{"formula": "tribromofluoromethane", "sg": "Pnma", "case": "P = 1.5 GPa", "xc": "r2SCAN+D3(BJ)", "longest F bond length in the first coordination shell [Å]": 1.339, "dilatation ΔV/V [%]": -10.94}